{"formula": "Ru2Co3", "sg": "P3m1", "case": "Ni substituting for Ru (site 4 of 4), 25% Ni", "xc": "r2SCAN meta-GGA", "lattice parameter a [Å]": 2.582, "lattice constant c [Å]": 20.28, "⟨d_NN⟩ (dopant site, 12-fold coordination) [Å]": 2.573, "atomic volume change ΔΩ/Ω_0 [%]": -2.755}
{"formula": "SrBi2O4", "sg": "C2/m, monoclinic", "case": "substitutional H on the O site (H_O) (site 3 of 4), 1 in 16", "xc": "r2SCAN+D3(BJ)", "lattice parameter a [Å]": 19.07, "lattice constant b [Å]": 4.395, "lattice constant c [Å]": 5.913, "mean nearest-neighbor distance d_NN of the dopant site [Å]": 1.875, "atomic volume change ΔΩ/Ω_0 [%]": -1.555}
{"formula": "Ag2CdGeS4", "sg": "I-42m", "xc": "r2SCAN meta-GGA", "lattice parameter a [Å]": 5.608, "lattice constant c [Å]": 11.71}
{"formula": "CaY2Au2CuIn3", "sg": "Cm, monoclinic", "case": "substitutional Pt on the Au site (Pt_Au), 1 in 6", "xc": "r2SCAN meta-GGA", "lattice parameter a [Å]": 7.722, "lattice constant b [Å]": 13.36, "lattice constant c [Å]": 3.865, "⟨d_NN⟩ (dopant site, 9-fold coordination) [Å]": 2.966, "atomic volume change ΔΩ/Ω_0 [%]": -0.523}
{"formula": "MnNi6Zn", "sg": "P-6m2, hexagonal", "xc": "GGA-PBEsol", "lattice parameter a [Å]": 4.976, "lattice constant c [Å]": 4.045}
{"formula": "Cu2InSn", "sg": "Pmmn, orthorhombic", "xc": "r2SCAN meta-GGA", "lattice parameter a [Å]": 4.117, "lattice constant b [Å]": 5.031, "lattice constant c [Å]": 7.134, "calculated density [g/cm3]": 8.106, "mean distance to the closest neighbouring atom [Å]": 2.592, "minimum interatomic distance [Å]": 2.498}
{"formula": "Cu2ZnI4", "sg": "P-42m, tetragonal", "xc": "r2SCAN meta-GGA", "lattice parameter a [Å]": 6.060, "lattice constant c [Å]": 5.940}
{"formula": "K2ScTlI6", "sg": "R3", "case": "Ba substituting for K (site 1 of 2), 1 in 8", "xc": "r2SCAN meta-GGA", "lattice parameter a [Å]": 8.489, "lattice constant c [Å]": 21.90, "⟨d_NN⟩ (dopant site, 6-fold coordination) [Å]": 3.479, "atomic volume change ΔΩ/Ω_0 [%]": 0.648}
{"formula": "Ba2SrSn2Sb4", "sg": "C2/m, monoclinic", "xc": "r2SCAN meta-GGA", "lattice parameter a [Å]": 16.80, "lattice constant b [Å]": 5.326, "lattice constant c [Å]": 7.621, "calculated density [g/cm3]": 5.540, "mean distance to the closest neighbouring atom [Å]": 3.150, "β angle of the conventional unit cell [degrees]": 107.2}
{"formula": "Mg2YBiO6", "sg": "R3", "case": "Sb substituting for Bi, 1 in 4", "xc": "r2SCAN meta-GGA", "lattice parameter a [Å]": 5.381, "lattice constant c [Å]": 14.43, "⟨d_NN⟩ (dopant site, 6-fold coordination) [Å]": 2.013, "atomic volume change ΔΩ/Ω_0 [%]": -1.039}
{"formula": "Ta2MoPd", "sg": "P4/mmm, tetragonal", "xc": "r2SCAN meta-GGA", "lattice parameter a [Å]": 3.251, "lattice constant c [Å]": 6.276, "calculated density [g/cm3]": 14.12, "mean distance to the closest neighbouring atom [Å]": 2.764, "minimum interatomic distance [Å]": 2.745}
{"formula": "PbTe2", "sg": "I4/mcm, tetragonal", "xc": "r2SCAN meta-GGA", "lattice parameter a [Å]": 7.049, "lattice constant c [Å]": 8.165}
{"formula": "Ru4NiAl5", "sg": "P4/mmm", "case": "Cu substituting for Ni, 1 in 4", "xc": "r2SCAN meta-GGA", "lattice parameter a [Å]": 2.988, "lattice constant c [Å]": 14.62, "⟨d_NN⟩ (dopant site, 14-fold coordination) [Å]": 2.733, "atomic volume change ΔΩ/Ω_0 [%]": 0.435}
{"formula": "LaRhAl2", "sg": "Cmcm", "xc": "r2SCAN meta-GGA", "lattice parameter a [Å]": 4.277, "lattice constant b [Å]": 10.61, "lattice constant c [Å]": 7.295, "calculated density [g/cm3]": 5.937, "mean distance to the closest neighbouring atom [Å]": 2.622, "minimum interatomic distance [Å]": 2.566}
{"formula": "Ba2PrSbO6", "sg": "R-3, rhombohedral", "xc": "GGA-PBEsol", "lattice parameter a [Å]": 6.054, "lattice constant c [Å]": 14.68, "calculated density [g/cm3]": 6.768, "mean distance to the closest neighbouring atom [Å]": 2.196, "minimum interatomic distance [Å]": 2.024, "measured": "Ba2PrSbO6 (Fm-3m): density 6.676 g/cm³"}
{"formula": "molybdenite (molybdenum disulfide)", "sg": "P63/mmc, hexagonal", "case": "substitutional K on the Mo site (K_Mo), 1 in 8", "xc": "rVV10", "lattice parameter a [Å]": 3.295, "lattice constant c [Å]": 12.41, "⟨d_NN⟩ (dopant site, 6-fold coordination) [Å]": 2.775, "atomic volume change ΔΩ/Ω_0 [%]": 5.356}
{"formula": "HfCuZn", "sg": "P31m, trigonal", "xc": "r2SCAN meta-GGA", "lattice parameter a [Å]": 6.747, "lattice constant c [Å]": 3.563}
{"formula": "SrAg3Ga2", "sg": "P6/mmm", "case": "Sn substituting for Ga, 1 in 12", "xc": "r2SCAN meta-GGA", "lattice parameter a [Å]": 5.806, "lattice constant c [Å]": 4.341, "⟨d_NN⟩ (dopant site, 6-fold coordination) [Å]": 2.834, "atomic volume change ΔΩ/Ω_0 [%]": 1.276}
{"formula": "Mg24B47C", "sg": "R32, rhombohedral", "xc": "r2SCAN meta-GGA", "lattice parameter a [Å]": 10.61, "lattice constant c [Å]": 21.05}
{"formula": "NbCo5", "sg": "F-43m, cubic", "case": "substitutional Zr on the Nb site (Zr_Nb), 1 in 4", "xc": "r2SCAN meta-GGA", "lattice parameter a [Å]": 6.630, "⟨d_NN⟩ (dopant site, 16-fold coordination) [Å]": 2.812, "atomic volume change ΔΩ/Ω_0 [%]": 1.325}
{"formula": "Cs6OTe2", "sg": "Fm-3m, cubic", "case": "substitutional As on the Te site (As_Te), 25% As", "xc": "r2SCAN meta-GGA", "remark": "doubtful: the run may have ended in a false, metastable or unconverged electronic or spin state", "lattice parameter a [Å]": 11.52, "⟨d_NN⟩ (dopant site, 12-fold coordination) [Å]": 4.060, "atomic volume change ΔΩ/Ω_0 [%]": -1.365}
{"formula": "Co2AgAl2", "sg": "R3m, rhombohedral", "case": "substitutional Ga on the Al site (Ga_Al) (next to 3 Ag, 6 Al and 3 Co), 1 in 14", "xc": "r2SCAN meta-GGA", "remark": "doubtful: the cells may be in different spin or electronic states, so their differences needn't come from the stated change", "lattice parameter a [Å]": 2.733, "lattice constant c [Å]": 31.51, "⟨d_NN⟩ (dopant site, 12-fold coordination) [Å]": 2.710, "atomic volume change ΔΩ/Ω_0 [%]": 0.688}
{"formula": "Mo7CrN8", "sg": "P3m1, trigonal", "case": "substitutional W on the Mo site (W_Mo) (site 3 of 3), 1 in 14", "xc": "r2SCAN meta-GGA", "lattice parameter a [Å]": 5.706, "lattice constant c [Å]": 5.579, "⟨d_NN⟩ (dopant site, 6-fold coordination) [Å]": 2.147, "atomic volume change ΔΩ/Ω_0 [%]": 0.059}
{"formula": "Ga5P2As2Sb", "sg": "C2, monoclinic", "case": "substitutional Se on the As site (Se_As), 1 in 6", "xc": "r2SCAN meta-GGA", "lattice parameter a [Å]": 12.65, "lattice constant b [Å]": 5.683, "lattice constant c [Å]": 9.022, "⟨d_NN⟩ (dopant site, 4-fold coordination) [Å]": 2.571, "atomic volume change ΔΩ/Ω_0 [%]": 1.277}